DFT results

r²SCAN+rVV10 gives HfCl4 adsorbed on a full inhibitor layer of bis(dimethylamino)dimethylsilane (bound by SiMe2(NMe2)2 + H* → SiC4H12N* + C2H7N; 1.9 per nm²) on disordered RuO₂ on Ru(0001) with an OH density of 3.8 nm⁻² (ruthenium native-oxide model) (1.57 nm² cell) (remark: one patch of a glass that a learned potential made) a closest approach of the molecule's Hf to any inhibitor N atom of 2.50 Å, a Hf height of the precursor above the pristine layer's top heavy atom of 2.1 Å and a q_Bader of the adsorbed molecule of -0.08 e.